Calculated properties

compound	space group	system	method	remark	result
4H-SiC	#186	Ga_C, 4H phase, defect on the C h site, charge state -1, without free-carrier scattering, orientationally averaged	r²SCAN + T-matrix and Boltzmann transport	this method missed its lab check on dopants that give free carriers; the defect's scattering is probably a little low	lattice heat conductivity for 1 × 10¹⁷ defects per cubic centimetre at 300 K 426 W/m·K; phonon thermal conductivity at 300 K and a defect density of 1 × 10¹⁸ cm⁻³ 405 W/m·K; lattice thermal conductivity at 300 K for a defect concentration of 1 × 10¹⁹ cm⁻³ 321 W/m·K; κL at 300 K with 1 × 10²⁰ defects/cm³ 175 W/m·K
Si–Si bond-breaking reaction in H2O solution between the OH⁻ anion and a corner SiF-Si unit of the H-saturated Si10 cage representing a silicon (111) facet	-	1 M etchant, 3 more waters treated explicitly, associative channel	ωB97M-V/C-PCM//B3LYP-D4	this method missed its lab check; no saddle was found, so a constrained structure stands in for it	Gibbs free energy of TS2 (Si–Si bond cleavage) relative to the separated reactants at 25 °C -6.5 kJ mol⁻¹
(11-21) twin grain boundary in WC-structure MoP	-	-	r2SCAN meta-GGA	-	site-to-nucleus distance of the largest interstitial site 2.04 Å
Cl-terminated Si0.5Ge0.5(100)-(2×1) surface with one Cl per dimer atom	-	etch step (*Ge)(*Si)SiCl2 + H(g) → (*Ge)SiHCl2 + *Si• (H• breaking the Si-Si back bond; once the site has reacted with 1 Cl2), in-plane supercell area: 1.22 nm2	RPBE//r²SCAN+rVV10	not checked against measurements; includes the strain of a crowded layer; one random arrangement of the alloy	reaction energy relative to the separated reactants, at the most favorable site found -1.86 eV
bulk Ge (Fd-3m) containing Tl_Ge defects at a site fraction of 1.56% (6.8×10²⁰ cm⁻³)	-	neutral dopants arranged periodically, fixed undoped r2SCAN cell, without spin-orbit interaction, Ec evaluated at L	r2SCAN meta-GGA	the same calculation in HSE06 missed its lab check; the band edge that is followed isn't the host's outermost in this method	computed shift in bandgap energy from the undoped to the doped crystal (host-like band edges) -0.107 eV
CaHgSn	#186	r²SCAN geometry	LAK	-	ballistic conductance per unit area across the (0001) plane 0.0454 ×10¹⁵ S/m²; ballistic conductance per unit area across the (10-10) plane 0.0787 ×10¹⁵ S/m²; ballistic conductance per unit area across the (11-20) plane 0.0798 ×10¹⁵ S/m²; ballistic conductance per unit area across the (10-11) plane 0.0733 ×10¹⁵ S/m²
PdSn4	#68	after r2SCAN structural relaxation, unit cell with c < a < b	r2SCAN meta-GGA	-	ballistic conductance per unit area across the (001) plane 0.388 ×10¹⁵ S/m²; ballistic conductance per unit area across the (100) plane 0.394 ×10¹⁵ S/m²; ballistic conductance per unit area across the (010) plane 0.348 ×10¹⁵ S/m²; ballistic conductance per unit area across the (110) plane 0.397 ×10¹⁵ S/m²; ballistic conductance per unit area across the (101) plane 0.388 ×10¹⁵ S/m²; ballistic conductance per unit area across the (011) plane 0.397 ×10¹⁵ S/m²
chlorine substituting for oxygen in amorphous InGaZnO4	-	average over sites	DD-PBE0	a learned potential made the glass; not checked against measurements; some of its traps are shallow in r2SCAN, and may ionise in a larger cell	(-/+) defect level below the bottom of the conduction band -0.29 eV